Calculated properties

We ran HISS on a near-interface V_Ga at SiO2/GaN(1-100) (3.4 Å into the GaN from interface 2, site bonded to 4 N) (remark: one site in one model; the defect moves or rebonds away from this site; the same calculation in HSE06 missed its lab check) and found that its (+3/+2) charge transition level above the VBM of GaN is 1.38 eV and its (+2/0) charge transition level above the VBM of GaN is 0.99 eV.

When the (11-22)[1-100] symmetric tilt boundary in hexagonal close-packed Ru (normal tensile loading at 0 K, zero lateral strain, bicrystal of 44 sites, 4.7 Å minimum width, 13 Å GB spacing, cutoff 450 eV) is calculated with RPBE (remark: not checked against measurements; a rearranged structure's, as it gave way in part first, so it may depend much on the loading steps; usually a few % past an instability), the ideal tensile strength (maximum normal stress) is 33.5 GPa.

We ran optB88-vdW//rev-vdW-DF2 on Pt(CH3)* → Pt* + CH3* on the Pt(111) surface (remark: this method puts whole depositions too far uphill) and found that its energy of reaction with all species adsorbed separately is 0.18 eV.

When the aqueous cleavage of the Si-N bond of Si(NH2)F2-N(SiH3)2 (a cluster model of silicon nitride) by H2F3⁻ (3 further explicit waters, etchant at 1 mol/L, associative path) is calculated with LC-ωPBE-D3(BJ)/SMD//B3LYP-D4 (remark: this method missed its lab check), the Gibbs free energy of association of the separated reactants into the reactant complex at 25 °C is 34.1 kJ mol⁻¹, the relative Gibbs energy of TS1 (Si-F bond forming and H transfer, 25 °C, separated reactants taken as zero) is 41.1 kJ mol⁻¹, the Gibbs free energy of the first intermediate (adduct) relative to the separated reactants at 25 °C is 0.4 kJ mol⁻¹, the second-intermediate free energy referenced to the free reactants (adduct, 25 °C) is -27.5 kJ mol⁻¹, the G(TS3) − ΣG(isolated reactants) for Si–F bond making with H transfer at 25 °C is -12.9 kJ mol⁻¹ and the Gibbs free energy of the third intermediate (adduct) relative to the separated reactants at 25 °C is -64.4 kJ mol⁻¹.

When beryllium on the gallium site neighboring a nitrogen vacancy (BeGa–VN) in hexagonal GaN (overall spin moment 0 μB when the defect charge is +2, 1 μB when it is +1) is calculated with r2SCAN (remark: one charge is never the lowest (negative U)), the ΔQ (+2/+1) is 4.08 amu^½ Å and the maximum atomic displacement between charge states +2 and +1 is 0.28 Å.

When a Ga atom (with a share of the trapped electrons; neighbours O at 1.84, 1.95 and 2.05 Å; nearest metal Ga at 2.63 Å; 1.49 Å from the defect) at an O vacancy (charge 0; the missing O was bonded to 3 Ga; nearest metals Ga at 1.5 Å, Ga at 1.5 Å, Ga at 2.4 Å, Ga at 3.0 Å and Ga at 3.0 Å) in non-crystalline In-Ga oxide of metal composition In:Ga = 1:2 is calculated with HSE06 ΔSCF on r²SCAN geometries (remark: not checked against measurements; a learned potential made the glass), the Ga 2p core-level binding energy shift relative to the Ga average in the defect-free film is -0.16 eV.

When Hf0.5Zr0.5O2 (polar orthorhombic, No. 29) doped with La on 6.25% of cation sites and H on 3.12% of anion sites (zero stress, one Hf15Zr15La2O62H2 SQS supercell, best unconstrained minimum-energy path found for switching 32 f.u.) is calculated with r²SCAN+rVV10, the cell volume per cation at the saddle point is 33.80 Å^3 and the calculated band-gap energy (at the transition state) is 4.32 eV.

We ran HSE06 on r²SCAN geometries on an O atom (bonded to 4 In; 3.66 Å from the defect) at interstitial H (charge -1; as a hydroxyl; nearest metals In at 2.3 Å, In at 2.7 Å, In at 2.7 Å, In at 2.8 Å and In at 3.1 Å) in am-In2O3 (remark: such values missed their lab check; a learned potential made the glass; it may ionize in a larger cell; metals trap two of the electrons, and in HSE06 such forms are almost never as stable as charge +1; includes a lasting rearrangement of the glass) and found that its ¹⁷O quadrupolar coupling constant C_Q is -3.20 MHz.

We ran r²SCAN+rVV10 on (benzene)(1,3-cyclohexadiene)ruthenium adsorbed on bare Mo(110) (0.89 intact molecules per nm²) (remark: partly dissociated, with a bond stretched by over 18%) and found that its surface deformation energy is 0.42 eV and its adsorbate-surface interaction energy E_int at the adsorbed geometry is -12.84 eV.

We ran binary-encounter-Bethe (BEB) theory on G0W0 levels//ωB97X-D3(BJ) on gaseous BCl2(NSi2H6) (name: dichloro(disilylamino)borane) (remark: not checked against measurements) and found that its σ_ion (total, electron impact, 100 eV) is 17.8 Å², its σ_ion (total, electron impact, 200 eV) is 13.6 Å², its σ_ion (total, electron impact, 500 eV) is 7.74 Å² and its σ_ion (total, electron impact, 1000 eV) is 4.63 Å².

We ran HSE06 on carbon on the oxygen site neighboring an interstitial copper atom (C_O–Cu_i) in quartz (SiO2) (P3221) (overall spin moment 2 μB when the defect charge is +1, 1 μB when it is 0) (remark: the spin is unsure) and found that its ΔQ (+1/0) is 8.53 amu^½ Å and its maximum atomic displacement between charge states +1 and 0 is 0.99 Å.

We ran DD-RSH-CAM on platinum on the cerium site (PtCe) in ceria (CeO2) (Fm-3m) (remark: spin-orbit coupling matters here, and is left out; less sure for a partly filled d or f shell; r2SCAN misplaces the host's 4f levels) and found that its (2+/0) transition level above the valence band is 2.06 eV, its (2+/0) transition level below the conduction band is 3.08 eV, its (0/2-) transition level above the valence band is 2.14 eV and its (0/2-) transition level below the conduction band is 2.99 eV.

We ran HSE06 ΔSCF on r²SCAN geometries on an O atom (neighbours Ga at 1.82 Å (which has 4 O), In at 2.11 Å (6 O), In at 2.30 Å (5 O); 3.31 Å from the defect) at an O vacancy holding one H (charge +1; as H on metal; the missing O was bonded to 4 In; nearest metals In at 2.0 Å, In at 2.0 Å, In at 2.3 Å, In at 3.6 Å and In at 3.6 Å) in amorphous InGaZnO_x (In/Ga/Zn molar ratio 5/1/3) (remark: not checked against measurements; a learned potential made the glass; without the cell's charged background, about 0.2 eV higher per unit of positive charge) and found that its O 1s core-level binding energy shift relative to the O average in the defect-free film is -0.44 eV.

When H-capped diamond(111) (one H on every first-layer C) with adsorbed PH3 (1.14 intact molecules per nm²) is calculated with r²SCAN+rVV10 (remark: not checked against measurements), the ΔE_ads (negative means binding) is -0.17 eV.

When Mg2Pd (Fd-3m) (r2SCAN structure) is calculated with PBEsol + Boltzmann transport with a constant relaxation time (remark: the same calculation in r2SCAN missed its lab check on Hall coefficients for a constant mean free path), the ordinary Hall coefficient R_0 in the weak-field limit at 295 K (negative for electron-like carriers) is -2.45 ×10⁻¹⁰ m³/C.

We ran r²SCAN-D4//ωB97X-D3(BJ) on the gas-phase dissociative ionization e⁻ + GeH3(hmds) → GeH2(hmds) + H⁺ + 2 e⁻ (hmds: bis(trimethylsilyl)amido) (remark: not checked against measurements) and found that its minimum energy thermochemically required for the reaction at 0 K is 16.92 eV.